Calculated properties

| Crystal | Symmetry | System | Theory | Remark | Result |
|---|---|---|---|---|---|
| Zr4GaSnN2 | P-6m2 | neutral Ga-on-Zr antisite (site 1 of 2), 32-atom cell, from the pure elements | r2SCAN | doubtful | ΔEf 3.72 eV |
| triclinic CuLi6B4O10 | P1 | neutral O vacancy defect (site 4 of 10), 42-atom supercell | DSH | doubtful | calculated largest energy gap near the Fermi level 4.580 eV |
| Ba2Ag4Ga3Al | C222 | neutral Ag vacancy (site 1 of 3), 30-atom cell | AM05 | - | electronic density of states near the Fermi level (within about 0.4 eV) 0.592 states/eV per atom |
| LaRhPdP2 | P4/nmm | (100) surface, 6.3 Å film | r2SCAN | - | average nearest-neighbor distance 2.506 Å; z_max − z_min of the slab's atomic positions 4.588 Å; shortest interatomic distance 2.277 Å |
| rhombohedral NbTa3VC5 | R3m | - | HSE06 | - | electronic density of states near the Fermi level (within about 0.4 eV) 0.306 states/eV per atom |
| Nb2Si3C5 | P3m1 | neutral C vacancy (site 2 of 5), 40-atom cell, from the pure elements | LDA | doubtful: it includes the strain energy of another functional's geometry | ΔEf 1.64 eV |
| Ti2CrRh | P4/mmm | - | r2SCAN | - | V/N 14.1 Å^3/atom |
| Sn3Ni2RhSc3 | - | (10-10)-oriented film, ~13 Å thick, indexed on the ordered crystal's axes | HSE06 | - | work function 3.72 eV |